Calculated properties

Task: estimate the DFT (r2SCAN) result for Heusler LiNi2Sn.
Answer: electron phonon coupling lambda 0.36, three lowest branches share of lambda 69 %, superconducting temperature 0.00 K, superconducting temperature anisotropic 0.11 K, Sommerfeld coefficient with phonon enhancement 7.3 mJ/(K² mol of formula units) and states of both spins at Fermi level 0.57 per eV per atom

Q: What does r²SCAN+SOC give for n-type carriers in K2HgO2 (I4/mmm)?
A: The Seebeck coefficient at 900 K (doping 1e+18 per cm³) is -735 μV/K, the Seebeck coefficient at 900 K (doping 1e+19 per cm³) is -537 μV/K, the Seebeck coefficient at 900 K (doping 1e+20 per cm³) is -338 μV/K and the Seebeck coefficient at 900 K (doping 1e+21 per cm³) is -145 μV/K.

Q: What does r²SCAN+SOC give for electrons in Rb6Si2O7 (P21/c)?
A: The Seebeck coefficient at 900 K (doping 1e+18 per cm³) is -531 μV/K, the Seebeck coefficient at 900 K (doping 1e+19 per cm³) is -334 μV/K and the Seebeck coefficient at 900 K (doping 1e+20 per cm³) is -154 μV/K.

Q: What does hybrid DFT (HSE06) give for the 2p3/2 core orbital of copper in Cu2ZnSiS4 (Pc)?
A: The binding energy from the valence band top is 929.39 eV.

Task: estimate the DFT (r2SCAN) result for the 2p core orbital of titanium in BaTi4O9 (Pmmn) (reference: titanium, in space group 194).
Answer: binding energy from the valence band top 455.04 eV, binding energy shift 1.24 eV, initial state part of the shift -0.63 eV and screening part of the shift 1.87 eV

Q: What does HSE06+SOC give for electrons in ZnInAlTe3Se (P1)?
A: The Seebeck coefficient at 300 K (doping 1e+18 per cm³) is -430 μV/K, the Seebeck coefficient at 300 K (doping 1e+19 per cm³) is -244 μV/K, the Seebeck coefficient at 300 K (doping 1e+20 per cm³) is -104 μV/K and the Seebeck coefficient at 300 K (doping 1e+21 per cm³) is -30 μV/K.

Task: estimate the r²SCAN+SOC result for hole carriers in Cs2PoBr6 (Fm-3m).
Answer: Seebeck coefficient at 900 K (doping 1e+18 per cm³) 775 μV/K, Seebeck coefficient at 900 K (doping 1e+19 per cm³) 576 μV/K, Seebeck coefficient at 900 K (doping 1e+20 per cm³) 377 μV/K and Seebeck coefficient at 900 K (doping 1e+21 per cm³) 177 μV/K

Q: What does r²SCAN+rVV10 give for RbSm2CuSe4 (Cmcm) (temperature: 300 K)?
A: The median free path (heat carriers) is 32 nm, the median speed (heat carriers) is 1.8 km/s and the median lifetime (heat carriers) is 16 ps.

Task: estimate the r²SCAN+SOC result for n-type carriers in YF3 (P6_3/m).
Answer: Seebeck coefficient at 900 K (doping 1e+18 per cm³) -784 μV/K, Seebeck coefficient at 900 K (doping 1e+19 per cm³) -586 μV/K, Seebeck coefficient at 900 K (doping 1e+20 per cm³) -390 μV/K and Seebeck coefficient at 900 K (doping 1e+21 per cm³) -219 μV/K

Task: estimate the r²SCAN+U and HSE06 result for BaFe2O(BO3)2 (R32).
Answer: strongest infrared line 1227 cm-1, strongest infrared line's intensity 7477 km/mol, total infrared intensity 11394 km/mol and highest polar longitudinal frequency 1369 cm-1

Task: estimate the HSE06+SOC result for SrAg2SiSe4 (I222).
Answer: undoped Seebeck coefficient (600 K) -175 μV/K and undoped Seebeck coefficient (900 K) -111 μV/K

Task: estimate the HSE06+SOC result for holes in anorpiment (As2S3) (P-1).
Answer: Seebeck coefficient at 300 K (doping 1e+18 per cm³) 536 μV/K, Seebeck coefficient at 300 K (doping 1e+19 per cm³) 338 μV/K, Seebeck coefficient at 300 K (doping 1e+20 per cm³) 152 μV/K and Seebeck coefficient at 300 K (doping 1e+21 per cm³) 31 μV/K

Task: estimate the r²SCAN+rVV10 result for RbAgThSe3 (Cmcm) (temperature: 300 K).
Answer: cubic forces at classical thermal displacements percent of harmonic 23, four phonon percent of heat carrying phonons scattering 16 and tunnelling percent of conductivity 6

Q: What does DFT (r2SCAN) give for rhombohedral LaOF?
A: The electronic permittivity is 3.41, the ionic permittivity is 10.6, the refractive index is 1.85, the birefringence is 0.075, the reflectance below the gap is 0.088 and the electronic polarisability is 5.09 Å³ per formula unit.

Task: estimate the hybrid DFT (HSE06) result for SrAg2SiSe3S (P1).
Answer: electronic permittivity 6.21, refractive index 2.49, birefringence 0.235, reflectance below the gap 0.182 and electronic polarisability 28.8 Å³ per formula unit

Task: estimate the r²SCAN+SOC result for n-type carriers in LaTaS4 (I4_1/amd).
Answer: Seebeck coefficient at 600 K (doping 1e+18 per cm³) -553 μV/K, Seebeck coefficient at 600 K (doping 1e+19 per cm³) -357 μV/K, Seebeck coefficient at 600 K (doping 1e+20 per cm³) -173 μV/K and Seebeck coefficient at 600 K (doping 1e+21 per cm³) -41 μV/K